When Rb<sub>2</sub>KFe<sub>2</sub>F<sub>7</sub> (I4/mmm, #139) is calculated with r2SCAN meta-GGA, the calculated gap between filled and empty bands at the mesh's k-points, which can be wider than the band gap (0 if under 0.1 eV) is 1.32 eV.
When Fe<sub>5</sub>Pt<sub>2</sub>Ni<sub>3</sub> (P2/m, #10) (P = 12 GPa) is calculated with PET-OMat-S (machine-learned potential), the volume is 11.1 Å³ per atom.
When Sn<sub>2</sub>Si<sub>5</sub>Ge (P3m1, #156) is calculated with revTPSS, the density of states within about 0.2 eV of the Fermi level is 0.069 states/eV per atom.
We ran GFN1-xTB (tight binding) on Ga2AlPAs2 (P3m1) (-0.75% biaxial strain in the (11-20) plane) and found that its energy relative to the unstrained cell is 0.887 meV/atom and its mean in-plane stress, positive in tension is -0.895 GPa.
We ran SevenNet-0 (machine-learned potential) on Ba<sub>2</sub>Ag<sub>2</sub>PSb (P-6m2, #187) (at the lattice parameters of Ba<sub>2</sub>Ag<sub>2</sub>PAs) and found that its elastic constant C44 is 20.63 GPa.
We ran WC on TaNbP<sub>2</sub> (P3m1, #156) (remark: doubtful) and found that its density of states within about 0.2 eV of the Fermi level is 0.418 states/eV per atom.
We ran PET-OMat-S (machine-learned potential) on GeHf<sub>2</sub>N<sub>4</sub> (Pm, #6) and found that its shear modulus (Hill average) is 37.46 GPa, its Young's modulus (Hill average) is 101.8 GPa, its Poisson's ratio (Hill average) is 0.359, its longitudinal speed of sound in a polycrystal is 4.772 km/s, its transverse speed of sound in a polycrystal is 2.236 km/s and its elastic Debye temperature is 301.4 K.
When CuInO2 (P-6m2) (on the lattice of CuScO2) is calculated with PW91, the density of states within about 0.2 eV of the Fermi level is 0.476 states/eV per atom, the mean Fermi velocity is 2.497 10⁵ m/s and the largest spin moment on one atom is 0.023 μB.
When Na6NP (P-6m2) is calculated with rSCAN (remark: doubtful: it includes the strain energy of another functional's geometry), the formation energy is -0.06 eV per atom.
We ran PBEsol+D3(BJ)+SOC on PbSiAs<sub>2</sub> (P3m1, #156) and found that its density of states within about 0.2 eV of the Fermi level is 0.140 states/eV per atom.
When Ge<sub>2</sub>HfSnO<sub>6</sub> (P4/m, #83) is calculated with DFT (PBE) (remark: doubtful: it includes the strain energy of another functional's geometry), the formation energy is -1.71 eV per atom.
When Mg<sub>3</sub>Ag<sub>4</sub>In (R-3m, #166) is calculated with r2SCAN meta-GGA, the volume is 18.3 Å³ per atom.
When Sn<sub>4</sub>C<sub>3</sub>Ge (P3m1, #156) is calculated with DFT-LDA, the density of states within about 0.2 eV of the Fermi level is 0.223 states/eV per atom.
We ran WC on orthorhombic ordered Ba₀.₅Sr₀.₅HfO₃ (Pmm2) and found that its calculated band gap is 3.60 eV.
When BiSbSe<sub>3</sub> (R3m, #160) (-0.5% equibiaxial strain in (0001)) is calculated with PBE+D3(BJ), the lowest optical phonon at the zone centre (negative if imaginary) is 48.65 cm⁻¹.
We ran DFT (PBEsol) on BiVO4 (P4/nbm) (+2.4% uniaxial strain along [100], other dimensions held) and found that its mean distance to the nearest neighbour is 1.853 Å, its shortest distance from Bi to its first shell of neighbours is 2.445 Å and its longest distance from Bi to its first shell of neighbours is 2.493 Å.